Simulation summary

compound	symmetry	method	result
Gd1 Ni2 O4	C2/c, No. 15	r²SCAN+U	net spin moment 0.00 μ_B/atom
Br2 Cl6 Na3 Re1	C2/m, No. 12	r²SCAN+rVV10	minimum rhenium–chlorine bond distance d_min 2.32 Å; minimum sodium–bromine bond distance d_min 2.74 Å
Ca3 Li1 O6 Sb1	R3̄c, No. 167	r²SCAN	ab-plane effective electron mass 0.47 mₑ; me* along c 0.47 mₑ
Hf1 Mo4 Ti1	F4̄3m, No. 216	r²SCAN	400–700 nm absorption cross section per volume of a sphere in water in the small-particle limit 8.6 μm²/μm³; 700–1350 nm absorption cross section per volume of a sphere in water in the small-particle limit 2.6 μm²/μm³
Li3ErY2Se6	C2/m	r²SCAN shifted to the HSE06 gap	index of refraction at 589 nm for light polarized perpendicular to the ab-plane 2.52; RI at 589 nm (along a) 2.66; index of refraction along b at a wavelength of 589 nm 2.66
TaC₂H₆SeCl₅	Cmc2₁, No. 36	r²SCAN+rVV10	mh* along b 1.8 mₑ; a-axis hole effective mass 3.8 mₑ; mh* (∥ c) 14 mₑ
Tl2FeIrO6	R-3	r²SCAN+U	ΔHf -1.03 eV/atom
Al3 N4 Ti1	Pm3̄m, No. 221	r²SCAN	DOS(EF) 0.17 per eV per atom
Cr1 F6 Ti1	P1̄, No. 2	r²SCAN + spin-orbit coupling	orbital magnetic moment of chromium with spins along [0.39 1 −0.58] -0.028 μ_B; orbital magnetic moment of titanium with spins along [0.39 1 −0.58] -0.018 μ_B; orbital magnetic moment of chromium with spins along [1 −0.73 −0.47] -0.027 μ_B; orbital magnetic moment of titanium with spins along [1 −0.73 −0.47] -0.007 μ_B
ScPdAl	Pnma	r²SCAN	main component Vzz of the EFG tensor at Sc 2.01 ×10²¹ V/m²; EFG asymmetry parameter η at the Sc site 0.29; size of the Sc NMR quadrupolar coupling CQ 10.7 MHz; maximum scandium nuclear quadrupole resonance (NQR) frequency 2.27 MHz; main component Vzz of the EFG tensor at Pd 12.9 ×10²¹ V/m²; EFG asymmetry parameter η at the Pd site 0.65
CdScInCl6	P312	r²SCAN+rVV10	minimum scandium–chlorine bond distance d_min 2.50 Å; minimum cadmium–chlorine bond distance d_min 2.63 Å; minimum indium–chlorine bond distance d_min 3.12 Å
Am1 N1 O2 Ta1	Ama2, No. 40	r²SCAN	6d orbital population per Am atom (occupied states) 1.0; centre of gravity of the occupied Am 6d states with respect to the Fermi energy -5.38 eV; 5f orbital population per Am atom (occupied states) 6.7; centre of gravity of the occupied Am 5f states with respect to the Fermi energy -0.35 eV; 5d orbital population per Ta atom (occupied states) 2.6; centre of gravity of the occupied Ta 5d states with respect to the Fermi energy -5.87 eV